Calculated properties

Task: estimate the PBE result for monoclinic BiSb3PO4Cl (Cm, No. 8).
Answer: mean nearest-neighbour (NN) distance of bismuth for a coordination number of 3 2.603 Å and mean nearest-neighbour (NN) distance of antimony for a coordination number of 3 2.185 Å

Q: What does PBEsol give for Cu4BiSb3S8 (Pm)?
A: The mean nearest-neighbour (NN) distance of bismuth for a coordination number of 3 is 2.629 Å and the mean nearest-neighbour (NN) distance of antimony for a coordination number of 3 is 2.558 Å.